{"formula": "gas-phase reaction MoO2(tBu-amd)2 → MoO(tBu-amd)2 + O", "case": "tBu-amd: N,N'-di-tert-butylacetamidinato", "xc": "a collision-limit estimate on PBE0-D3(BJ)", "remark": "not checked against measurements; the functionals disagree widely", "maximum possible log10 k∞ at 200 °C, k∞ in s⁻¹": -37.6, "maximum possible log10 k∞ at 300 °C, k∞ in s⁻¹": -28.1, "maximum possible log10 k∞ at 400 °C, k∞ in s⁻¹": -21.3}
{"formula": "gas-phase reaction Mn(MeCp)(CO)3 → Mn(CO)3 + MeCp", "xc": "a collision-limit estimate on CCSD(T)//PBE0-D3(BJ)", "remark": "not checked against measurements; a ground state's spin is unsure; a large T1 diagnostic", "maximum possible log10 k∞ at 200 °C, k∞ in s⁻¹": -36.8, "maximum possible log10 k∞ at 300 °C, k∞ in s⁻¹": -26.5, "maximum possible log10 k∞ at 400 °C, k∞ in s⁻¹": -19.2}
{"formula": "gas-phase reaction Mo(NtBu)2Br2 → Mo(NtBu)2Br + Br", "xc": "a collision-limit estimate on ωB97M-V//PBE0-D3(BJ)", "remark": "not checked against measurements", "maximum possible log10 k∞ at 200 °C, k∞ in s⁻¹": -19.0, "maximum possible log10 k∞ at 300 °C, k∞ in s⁻¹": -12.6, "maximum possible log10 k∞ at 400 °C, k∞ in s⁻¹": -8.1}
{"formula": "gas-phase reaction PMe2(NEtMe) → PMe2 + NEtMe", "xc": "a collision-limit estimate on ωB97M(2)//PBE0-D3(BJ)", "remark": "not checked against measurements", "maximum possible log10 k∞ at 200 °C, k∞ in s⁻¹": -12.8, "maximum possible log10 k∞ at 300 °C, k∞ in s⁻¹": -7.1, "maximum possible log10 k∞ at 400 °C, k∞ in s⁻¹": -3.1}
{"formula": "the gas-phase reaction TaF3(OH)2 → TaF2(OH)2 + F", "xc": "a collision-limit estimate on PBE0-D3(BJ)", "remark": "not checked against measurements", "maximum possible log10 k∞ at 200 °C, k∞ in s⁻¹": -45.8, "maximum possible log10 k∞ at 300 °C, k∞ in s⁻¹": -34.7, "maximum possible log10 k∞ at 400 °C, k∞ in s⁻¹": -27.0}
{"formula": "the gas-phase reaction BiEt2 → BiEt + Et", "xc": "a collision-limit estimate on ωB97M-V//PBE0-D3(BJ)", "remark": "not checked against measurements", "maximum possible log10 k∞ at 200 °C, k∞ in s⁻¹": 2.4, "maximum possible log10 k∞ at 300 °C, k∞ in s⁻¹": 5.4, "maximum possible log10 k∞ at 400 °C, k∞ in s⁻¹": 7.5}
{"formula": "gas-phase reaction MnH(CO)5 → Mn(CO)5 + H", "xc": "a collision-limit estimate on r²SCAN-D4//PBE0-D3(BJ)", "remark": "not checked against measurements", "maximum possible log10 k∞ at 200 °C, k∞ in s⁻¹": -13.0, "maximum possible log10 k∞ at 300 °C, k∞ in s⁻¹": -7.8, "maximum possible log10 k∞ at 400 °C, k∞ in s⁻¹": -4.1}
{"formula": "gas-phase reaction Zr(SiMe3)(NMe2)3 → Zr(NMe2)3 + SiMe3", "xc": "a collision-limit estimate on ωB97M-V//PBE0-D3(BJ)", "remark": "not checked against measurements", "maximum possible log10 k∞ at 200 °C, k∞ in s⁻¹": -10.2, "maximum possible log10 k∞ at 300 °C, k∞ in s⁻¹": -5.0, "maximum possible log10 k∞ at 400 °C, k∞ in s⁻¹": -1.3}
{"formula": "the gas-phase reaction BH3(OH2) → BH3 + H2O", "xc": "a collision-limit estimate on ωB97M(2)//PBE0-D3(BJ)", "remark": "not checked against measurements", "maximum possible log10 k∞ at 200 °C, k∞ in s⁻¹": 11.1, "maximum possible log10 k∞ at 300 °C, k∞ in s⁻¹": 12.0, "maximum possible log10 k∞ at 400 °C, k∞ in s⁻¹": 12.6}
{"formula": "gas-phase reaction SiHBr3 → SiBr3 + H", "xc": "a collision-limit estimate on ωB97M(2)//PBE0-D3(BJ)", "remark": "not checked against measurements", "maximum possible log10 k∞ at 200 °C, k∞ in s⁻¹": -24.2, "maximum possible log10 k∞ at 300 °C, k∞ in s⁻¹": -17.0, "maximum possible log10 k∞ at 400 °C, k∞ in s⁻¹": -12.0}
{"formula": "gas-phase reaction Ti(NH2)4 → Ti(NH2)3 + NH2", "xc": "a collision-limit estimate on ωB97M(2)//PBE0-D3(BJ)", "remark": "not checked against measurements", "maximum possible log10 k∞ at 200 °C, k∞ in s⁻¹": -21.3, "maximum possible log10 k∞ at 300 °C, k∞ in s⁻¹": -14.4, "maximum possible log10 k∞ at 400 °C, k∞ in s⁻¹": -9.6}
{"formula": "the gas-phase reaction [CuCl]2 → 2 CuCl", "xc": "a collision-limit estimate on ωB97M-V//PBE0-D3(BJ)", "remark": "not checked against measurements", "maximum possible log10 k∞ at 200 °C, k∞ in s⁻¹": -6.1, "maximum possible log10 k∞ at 300 °C, k∞ in s⁻¹": -2.2, "maximum possible log10 k∞ at 400 °C, k∞ in s⁻¹": 0.6}
{"formula": "the gas-phase reaction BCl2(iPr-amd) → BCl2 + iPr-amd", "case": "iPr-amd: N,N'-diisopropylacetamidinato", "xc": "a collision-limit estimate on r²SCAN-D4//PBE0-D3(BJ)", "remark": "not checked against measurements", "maximum possible log10 k∞ at 200 °C, k∞ in s⁻¹": -33.1, "maximum possible log10 k∞ at 300 °C, k∞ in s⁻¹": -23.7, "maximum possible log10 k∞ at 400 °C, k∞ in s⁻¹": -17.1}
{"formula": "gas-phase reaction GaH2I → GaH2 + I", "xc": "a collision-limit estimate on ωB97M(2)//PBE0-D3(BJ)", "remark": "not checked against measurements", "maximum possible log10 k∞ at 200 °C, k∞ in s⁻¹": -19.3, "maximum possible log10 k∞ at 300 °C, k∞ in s⁻¹": -13.2, "maximum possible log10 k∞ at 400 °C, k∞ in s⁻¹": -8.9}
{"formula": "gas-phase reaction Cu(iPrCp)2 → Cu(iPrCp) + iPrCp", "xc": "a collision-limit estimate on PBE0-D3(BJ)", "remark": "not checked against measurements; the functionals disagree widely", "maximum possible log10 k∞ at 200 °C, k∞ in s⁻¹": -3.3, "maximum possible log10 k∞ at 300 °C, k∞ in s⁻¹": 0.9, "maximum possible log10 k∞ at 400 °C, k∞ in s⁻¹": 3.9}
{"formula": "gas-phase reaction Zr(tBu)4 → Zr(tBu)3 + tBu", "xc": "a collision-limit estimate on PBE0-D3(BJ)", "remark": "not checked against measurements", "maximum possible log10 k∞ at 200 °C, k∞ in s⁻¹": -4.8, "maximum possible log10 k∞ at 300 °C, k∞ in s⁻¹": -0.2, "maximum possible log10 k∞ at 400 °C, k∞ in s⁻¹": 3.0}
{"formula": "gas-phase reaction GaBr3(NH3) → GaBr3 + NH3", "xc": "a collision-limit estimate on CCSD(T)//PBE0-D3(BJ)", "remark": "not checked against measurements", "maximum possible log10 k∞ at 200 °C, k∞ in s⁻¹": 3.8, "maximum possible log10 k∞ at 300 °C, k∞ in s⁻¹": 6.1, "maximum possible log10 k∞ at 400 °C, k∞ in s⁻¹": 7.7}
{"formula": "gas-phase reaction Ta(NtBu)Cl3 → Ta(NtBu)Cl2 + Cl", "xc": "a collision-limit estimate on CCSD(T)//PBE0-D3(BJ)", "remark": "not checked against measurements", "maximum possible log10 k∞ at 200 °C, k∞ in s⁻¹": -33.7, "maximum possible log10 k∞ at 300 °C, k∞ in s⁻¹": -24.6, "maximum possible log10 k∞ at 400 °C, k∞ in s⁻¹": -18.3}
{"formula": "gas-phase reaction CoCl2(py) → CoCl2 + pyridine", "case": "py: pyridine", "xc": "a collision-limit estimate on r²SCAN-D4//PBE0-D3(BJ)", "remark": "not checked against measurements", "maximum possible log10 k∞ at 200 °C, k∞ in s⁻¹": 3.8, "maximum possible log10 k∞ at 300 °C, k∞ in s⁻¹": 6.2, "maximum possible log10 k∞ at 400 °C, k∞ in s⁻¹": 7.9}
{"formula": "gas-phase reaction SiMeF3 → SiMeF2 + F", "xc": "a collision-limit estimate on ωB97M(2)//PBE0-D3(BJ)", "remark": "not checked against measurements", "maximum possible log10 k∞ at 200 °C, k∞ in s⁻¹": -57.2, "maximum possible log10 k∞ at 300 °C, k∞ in s⁻¹": -44.1, "maximum possible log10 k∞ at 400 °C, k∞ in s⁻¹": -34.9}
{"formula": "gas-phase reaction SnMe3(OAc) → SnMe3 + OAc", "xc": "a collision-limit estimate on PBE0-D3(BJ)", "remark": "not checked against measurements", "maximum possible log10 k∞ at 200 °C, k∞ in s⁻¹": -22.8, "maximum possible log10 k∞ at 300 °C, k∞ in s⁻¹": -15.4, "maximum possible log10 k∞ at 400 °C, k∞ in s⁻¹": -10.2}
{"formula": "gas-phase reaction Zn(acac)2(NMe3) → Zn(acac)2 + NMe3", "case": "acac: acetylacetonato", "xc": "a collision-limit estimate on ωB97M(2)//PBE0-D3(BJ)", "remark": "not checked against measurements", "maximum possible log10 k∞ at 200 °C, k∞ in s⁻¹": 11.7, "maximum possible log10 k∞ at 300 °C, k∞ in s⁻¹": 12.7}
{"formula": "gas-phase reaction WCl3(OiPr)3 → WCl2(OiPr)3 + Cl", "xc": "a collision-limit estimate on ωB97M-V//PBE0-D3(BJ)", "remark": "not checked against measurements; the functionals disagree widely", "maximum possible log10 k∞ at 200 °C, k∞ in s⁻¹": -13.1, "maximum possible log10 k∞ at 300 °C, k∞ in s⁻¹": -7.8, "maximum possible log10 k∞ at 400 °C, k∞ in s⁻¹": -4.0}
{"formula": "gas-phase reaction [AlCl2(SMe)]2 → 2 AlCl2(SMe)", "xc": "a collision-limit estimate on PBE0-D3(BJ)", "remark": "not checked against measurements", "maximum possible log10 k∞ at 200 °C, k∞ in s⁻¹": -4.0, "maximum possible log10 k∞ at 300 °C, k∞ in s⁻¹": 0.1, "maximum possible log10 k∞ at 400 °C, k∞ in s⁻¹": 3.0}
{"formula": "gas-phase reaction Ru(iPr-amd)2(CO)2 → Ru(iPr-amd)2(CO) + CO", "case": "iPr-amd: N,N'-diisopropylacetamidinato", "xc": "a collision-limit estimate on r²SCAN-D4//PBE0-D3(BJ)", "remark": "not checked against measurements", "maximum possible log10 k∞ at 200 °C, k∞ in s⁻¹": -5.1, "maximum possible log10 k∞ at 300 °C, k∞ in s⁻¹": -0.9, "maximum possible log10 k∞ at 400 °C, k∞ in s⁻¹": 2.1}
{"formula": "gas-phase reaction [ZnCl(NMe2)]2 → 2 ZnCl(NMe2)", "xc": "a collision-limit estimate on ωB97M(2)//PBE0-D3(BJ)", "remark": "not checked against measurements", "maximum possible log10 k∞ at 200 °C, k∞ in s⁻¹": 0.0, "maximum possible log10 k∞ at 300 °C, k∞ in s⁻¹": 3.4, "maximum possible log10 k∞ at 400 °C, k∞ in s⁻¹": 5.8}
{"formula": "the gas-phase reaction InCl2(OSiH3) → InCl(OSiH3) + Cl", "xc": "a collision-limit estimate on CCSD(T)//PBE0-D3(BJ)", "remark": "not checked against measurements", "maximum possible log10 k∞ at 200 °C, k∞ in s⁻¹": -22.3, "maximum possible log10 k∞ at 300 °C, k∞ in s⁻¹": -15.5, "maximum possible log10 k∞ at 400 °C, k∞ in s⁻¹": -10.6}
{"formula": "gas-phase reaction Cr(dmap)3 → Cr(dmap)2 + dmap", "case": "dmap: 1-dimethylamino-2-propoxo", "xc": "a collision-limit estimate on ωB97M-V//PBE0-D3(BJ)", "remark": "not checked against measurements", "maximum possible log10 k∞ at 200 °C, k∞ in s⁻¹": -9.2, "maximum possible log10 k∞ at 300 °C, k∞ in s⁻¹": -3.7, "maximum possible log10 k∞ at 400 °C, k∞ in s⁻¹": 0.2}
{"formula": "the gas-phase reaction In(guan)3 → In(guan)2 + guan", "case": "guan: N,N'-diisopropyl-2-dimethylamidoguanidinato", "xc": "a collision-limit estimate on ωB97M-V//PBE0-D3(BJ)", "remark": "not checked against measurements", "maximum possible log10 k∞ at 200 °C, k∞ in s⁻¹": -15.0, "maximum possible log10 k∞ at 300 °C, k∞ in s⁻¹": -8.4, "maximum possible log10 k∞ at 400 °C, k∞ in s⁻¹": -3.8}
{"formula": "gas-phase reaction YCp2(NCO) → YCp2 + NCO", "xc": "a collision-limit estimate on CCSD(T)//PBE0-D3(BJ)", "remark": "not checked against measurements; the program warned about an electronic state", "maximum possible log10 k∞ at 200 °C, k∞ in s⁻¹": -40.8, "maximum possible log10 k∞ at 300 °C, k∞ in s⁻¹": -30.5, "maximum possible log10 k∞ at 400 °C, k∞ in s⁻¹": -23.3}
{"formula": "gas-phase reaction ZnMeCl → ZnMe + Cl", "xc": "a collision-limit estimate on ωB97M-V//PBE0-D3(BJ)", "remark": "not checked against measurements", "maximum possible log10 k∞ at 200 °C, k∞ in s⁻¹": -33.9, "maximum possible log10 k∞ at 300 °C, k∞ in s⁻¹": -25.1, "maximum possible log10 k∞ at 400 °C, k∞ in s⁻¹": -18.9}
{"formula": "the gas-phase reaction AlCl2(OiPr) → AlCl2 + OiPr", "xc": "a collision-limit estimate on ωB97M-V//PBE0-D3(BJ)", "remark": "not checked against measurements", "maximum possible log10 k∞ at 200 °C, k∞ in s⁻¹": -33.4, "maximum possible log10 k∞ at 300 °C, k∞ in s⁻¹": -24.1, "maximum possible log10 k∞ at 400 °C, k∞ in s⁻¹": -17.6}